DFT results

crystal, space group, theory, atomic volume [A^3/atom]
monoclinic Be3Na2O4, No. 5, r²SCAN, 9.1